First-principles data

orthorhombic Ba2CdUS5 (Cmc2_1) by r2SCAN+rVV10 shifted to the HSE06 gap -> efficiency of an ideal solar cell 0.5 μm thick by direct absorption 13.4 %
FeRhPtGa (I-4m2) by r2SCAN+SOC -> orbital moments (spins along a, Ga) -0.002 μB